Simulation summary

1. Li2PbF6 (P-31m): vdW-DF2 lowest optical phonon at the zone centre (negative if imaginary) 127.5 cm⁻¹
2. KVCl6 (No. 216): HSE06 lattice constant a 9.882 Å, density 2.084 g/cm³, mean distance to the nearest neighbour 2.403 Å
3. NiAlF6 (C2/m): r²SCAN+rVV10 largest spin moment on one atom 0.921 μB
4. 2H-tantalum disulfide, ε_biax = +1.5% in the (0001) plane: rVV10 lowest optical phonon at the zone centre (negative if imaginary) 25.53 cm⁻¹
5. Ta3Rh5 (No. 65), ε_biax = +1.6% in the (001) plane, all other strains zero: MACE-MPA-0 (machine-learned potential) energy relative to the unstrained cell 12.03 meV/atom, mean in-plane stress, positive in tension 7.485 GPa
6. ZrTa2Hf3 (P4/mmm): HSE03 volume 21.1 Å³/atom
7. Ta3Cr (No. 123), same cell size and shape as Ta3W: BLYP (remark: doubtful: the cells may be in different spin or electronic states, so their differences needn't come from the stated change) magnetic moment 0.26 μB/atom
8. Sr3As2 (P-3m1): PBEsol (remark: without LO-TO splitting) highest zone-center phonon 159 cm-1